With r2SCAN+SOC, we obtain for the neutral V$_{\mathrm{Nb}}$ defect in ordered Ta$_{0.6}$Nb$_{0.4}$W (P2/m) (vs. pure elements, 40 atoms/cell) (remark: doubtful: it includes the strain energy of another functional's geometry) a ΔE$_f$ of 3.70 eV.